Be4ZrTi (Immm) (+1% biaxial strain in the (001) plane) was studied in r²SCAN, where its computed electronic band gap equals 0.00 eV.

Within GFN1-xTB (tight binding), trigonal Ge3C (No. 156) (-0.8% (10-10) biaxial strain) is found to have an electronic density of states near the Fermi level (within about 0.2 eV) of 0.136 states/eV per atom, a strain-induced change in total energy of 1.047 meV/atom and an average in-plane stress (σ_xx + σ_yy)/2 (tensile > 0) of -1.103 GPa.

tetragonal ordered SrSe0.8Te0.2 (No. 87) was studied in r2SCAN+D4, where its hole effective mass m_h* harmonically averaged over directions equals 0.458 m₀.

Within HSE06, tetragonal Ba2ZnCu (No. 123) is found to have an electronic density of states near the Fermi level (within about 0.2 eV) of 0.954 states/eV per atom.

orthorhombic gallium orthotantalate (No. 65) (+2% [100] uniaxial strain) was studied in rSCAN, where its strain-induced change in total energy equals 7.139 meV/atom and its axial stress under uniaxial loading (tensile positive) equals 10.95 GPa.

cubic Cs3SO4Cl (No. 215) was studied in r²SCAN, where its atomic volume equals 28.3 Å³/atom.

Within PBEsol, triclinic MgHgSi2As3P (No. 1) (remark: doubtful) is found to have a mean high-frequency relative permittivity of 13.07 and a zero-frequency electronic refractive index (directional average) of 3.616.

cubic ordered ZnS0.25Se0.75 (No. 215) was studied in DD-r2SCANH, where its computed electronic band gap equals 2.87 eV.

LaPt2Zn3 (P6/mmm) was studied in HSE06, where its computed electronic band gap equals 0.00 eV.

Within PBEsol, NiPt5Cu4Ga2 (C2/m) (at 8 GPa) (remark: without LO-TO splitting) is found to have a highest-frequency Γ mode without LO–TO splitting of 263 cm-1.

Mg2PtRhCu4 (I4/mmm) was studied in PBEsol, where its E_form equals -0.26 eV per atom.

Within r²SCAN, tetragonal Li2TlPO4 (No. 121) is found to have an atomic volume of 12.5 Å³/atom.